Computed values

Formula & Symmetry & Method & Bulk modulus [GPa] \\
\hline
K5AuO2S & #123 & HSE03+SOC & 27 \\
Ta2NbCo6Ga3 & #71 & PBEsol & 222 \\
GaAl5N5As & #146 & r2SCAN & 167 \\
W2CoIrNi2Si6 & Fmm2 & PET-OMat-S (machine-learned potential) & 172 \\